DFT results

When the reaction SiH3* → SiH2* + H* (decomposition of an adsorbed fragment; the group's H moves to a surface Ga atom that is two bonds from its site, and its Si atom bonds to a surface As atom that is three or more bonds from its site) at two bonded surface atoms (Ga-SiH3 and As-H) on otherwise unpassivated GaAs(110) surface (A = 1.35 nm² per surface cell) is calculated with r²SCAN+rVV10, the length of the new H-Ga bond in the product is 1.55 Å and the length of the new Si-As bond in the product is 2.47 Å.